Simulation summary

## CpH* on IrAl(110) (Al/Ir termination)
rev-vdW-DF2 results
remark: this method missed its lab check
Ead (negative = bound): -2.08 eV
formation energy (reference species: CH4(g), H2(g)): 3.92 eV

## SiH(NMe2)3 adsorbed on bare bixbyite Y2O3(111), adsorbed without dissociation, 0.52/nm²
rev-vdW-DF2//r²SCAN+rVV10 results
remark: not checked against measurements; at best metastable, as a reacted form is lower in r2SCAN+rVV10
energy of adsorption, negative when adsorption is favorable: -1.41 eV

## Ti(C6H6)2 adsorbed on Si-terminated TiSi2(111) (Strukturbericht C54)
r²SCAN+rVV10//rev-vdW-DF2 results
remark: the same calculation in rev-vdW-DF2 missed its lab check
Ead (negative = bound): -1.16 eV
formation energy with Ti(s), CH4(g) and H2(g) as reference states: 13.15 eV

## pyrrole adsorbed on Si(100)-(2×1), with one OH and one H on each dimer, and every OH on the same side of the row, coverage 0.85 per nm², intact
rev-vdW-DF2//r²SCAN+rVV10 results
remark: not checked against measurements
energy of adsorption, negative when adsorption is favorable: -0.58 eV

## Ti(OiPr)4 adsorbed on bare Ge(100), with buckled dimers (p(2×2)), adsorbed without dissociation, 0.39/nm²
r²SCAN+rVV10 results
remark: this method missed its lab check
energy of adsorption, negative when adsorption is favorable: -1.84 eV

## WF6 adsorbed on bare β-Ga2O3(010), coverage 0.73 per nm², intact
RPBE-D3//r²SCAN+rVV10 results
remark: not checked against measurements; the surface is metastable, as it has a lower form; at best metastable, as a reacted form is lower in r2SCAN+rVV10; a bond of the surface opens
energy of adsorption, negative when adsorption is favorable: -1.50 eV

## 3-hexyne adsorbed on 4H-SiC(0001), with one OH on each top Si atom, adsorbed without dissociation, 1.02/nm²
ωB97M-V//r²SCAN+rVV10 results
remark: not checked against measurements; an idealized termination
energy of adsorption, negative when adsorption is favorable: -0.57 eV

## MeOH adsorbed on GaN(0001), with NH2 on three in four of the top Ga atoms and NH3 on the rest, adsorbed without dissociation, 0.95/nm²
HSE06-D3//r²SCAN+rVV10 results
remark: not checked against measurements; the slab has an unscreened polarization field
energy of adsorption, negative when adsorption is favorable: -0.41 eV